When hexagonal BaLiSb in P63/mmc, no. 194 is calculated with PET-MAD-S 1.6 (machine-learned potential), the formation energy is -1.16 eV atom⁻¹.